Computed values

According to PBEsol, tetragonal Ag4Rh (space group I4/m) (+2.4% uniaxial strain along [001], other dimensions held) (remark: without LO-TO splitting) has a maximum zone-center phonon frequency (no LO-TO splitting) of 174 cm-1. According to revPBE0, orthorhombic SrB2Se4 (space group Cccm) (on the lattice of SrB2S4) has a computed Eg^dir of 3.095 eV.